{"compound": "gaseous Ru(CO)2(N2)⁺", "system": "doublet, cation of: dicarbonyl(dinitrogen)ruthenium", "method": "ωB97X-D3(BJ)", "Hirshfeld spin population on the dinitrogen ligand": 0.01}